Simulation summary

Compound  Symmetry  Theory  Volume per atom [Å³ per atom]
Co14NiIr  P4/mmm  DFT-r2SCAN  11.1